4H-SiC, complex formed by silicon-site vanadium and interstitial fluorine, 4H polytype, charge +1, spin 1/2, on the quasi-cubic site of Si, about C1 symmetry, nucleus: Si with 4 C at 1.87 to 1.89 Å, 3.22 Å from the atom with the most spin / PBEsol on HSE06 geometries (remark: the isotropic part lacks core polarization) / isotropic ²⁹Si hyperfine coupling a: -7.72 MHz / axial ²⁹Si hyperfine coupling b (A∥ = a + 2b): -0.37 MHz
diamond cubic Si [Fd3̄m, No. 227], complex formed by a substitutional gold impurity and interstitial vanadium, charge -1, spin 3/2, about C3v symmetry, nucleus: Si with 4 Si at 2.35 to 2.36 Å, 6.09 Å from the atom with the most spin, mean of 6 alike / r²SCAN on HSE06 geometries (remark: sensitive to the k-mesh; the isotropic part lacks core polarization) / isotropic ²⁹Si hyperfine coupling a: 3.57 MHz / axial ²⁹Si hyperfine coupling b (A∥ = a + 2b): 0.42 MHz